DFT results

CH3CH(CH3)NC(CH3)NC(CH)CH3 on the mixed cobalt/silicon-terminated CoSi (100) surface
functional: r2SCAN+rVV10//rev-vdW-DF2
remark: the same calculation in rev-vdW-DF2 missed its lab check; the slab's lower magnetic state isn't used
reaction energy to form it from the gases CH4, NH3 and H2: 7.19 eV

dried a-SiO2 with strained, exposed Si atoms and 1.4 free OH groups per nm², P atom (bonded to 3 O and C) of intact adsorbed BuPO3H2, areal coverage of 0.69 per square nanometer
functional: PBEsol ΔSCF on r2SCAN+rVV10 geometries
remark: its lab check passed, but had no case like this; one small patch, and a learned potential made the glass; the surface is metastable, as it has a lower form; at best metastable, as a reacted form is lower
EB(P 2p3/2) (adsorbate-free surface E_vac = 0, calibrated to one experimental line): 140.29 eV

the gas-phase reaction SiBr2Cl2 → SiBrCl2 + Br
functional: a collision-limit estimate on ωB97M(2)//PBE0-D3(BJ) with Lindemann falloff
remark: not checked against measurements
common logarithm of an upper bound to k in s⁻¹ at 300 °C, N2 bath gas at 100 Pa: -18.3

bare monoclinic HfO2(001), surface Hf atom (bonded to 4 O, and to 2 F of the adsorbate; 0.8 Å below the adsorbate-free surface's top heavy atom) beside reacted WF6 (split into F5OW (with O from the slab, on Hf) and F (on Hf)), coverage 0.95 per nm²
functional: HSE06 ΔSCF on r2SCAN+rVV10 geometries
remark: its lab check passed, but had no case like this; the surface is metastable, as it has a lower form; other products may be lower; less sure for a transition metal in a compound
ΔBE(Hf 4f7/2) vs. the substrate peak: 0.29 eV